{"compound": "NH2NH* dissociation to NHNH* + H* at the (111) surface of molybdenum", "method": "rev-vdW-DF2", "remark": "this method missed its lab check", "ETS − EIS, with the adsorbed reactant as initial state [eV]": 0.81}
{"compound": "the reaction Ru(tmm)(CO)3* → Ru(CH2C(CH)CH2)(CO)3* + H* on Ru(10-11)", "system": "tmm: trimethylenemethane", "method": "optB88-vdW//rev-vdW-DF2", "remark": "the same calculation in rev-vdW-DF2 missed its lab check", "ETS − EIS, with the adsorbed reactant as initial state [eV]": 0.63, "apparent activation barrier, referenced to the gas-phase reactant [eV]": -3.37}